{"formula": "VBiO5", "sg": "C2/c", "xc": "r²SCAN", "shortest Bi nearest-neighbour distance [Å]": 2.045, "distance from Bi to its farthest first-shell neighbor [Å]": 2.124}